cubic lanthanum oxide was studied in DFT-PBE, where its average electron effective mass equals 0.67 m_e. LiPO3 in R3m was studied in rev-vdW-DF2, where its average electron effective mass equals 0.71 m_e. Within DFT-PBEsol, K2TaSbO6 in Fm-3m is found to have an average electron effective mass of 0.36 m_e. Within DFT-PBE, LiNbO3-type zinc metagermanate (+2% biaxial strain in the (10-10) plane) is found to have an average electron effective mass of 0.19 m_e. An ultrathin sheet of HgPbSe$_{2}$ (-0.75% biaxial strain in its plane) was studied in DFT (LDA), where its average electron effective mass equals 0.07 m_e. Within PBE+D3(BJ), ordered AlAs$_{0.25}$Sb$_{0.75}$ in P-43m is found to have an average electron effective mass of 0.18 m_e. Within DFT-PBE, cubic barium titanate (+3.6% shear strain between [110] and [001]) is found to have an average electron effective mass of 0.60 m_e. Experimentally, unstrained BaTiO3 (P4mm) has an electron mass of 6.5 m_e. Ta2O5 in Pmmn was studied in DFT-PBEsol, where its average electron effective mass equals 0.41 m_e. Within rev-vdW-DF2, ordered W$_{0.5}$Mo$_{0.5}$Se$_{0.5}$Te$_{1.5}$ in P3m1 (-1% biaxial strain in the (0001) plane) is found to have an average electron effective mass of 0.46 m_e. Within DFT-r2SCAN, an ultrathin sheet of ordered W$_{0.5}$Mo$_{0.5}$Te$_{2}$ (+2% biaxial strain in its plane) is found to have an average electron effective mass of 0.35 m_e. Within PBE+D3(BJ), ordered K$_{0.5}$Li$_{0.5}$HO in C2 is found to have an average electron effective mass of 0.55 m_e. Ge3Si3N8 in C2 (+2% biaxial strain in the (010) plane) was studied in DFT-PBEsol, where its average electron effective mass equals 0.35 m_e.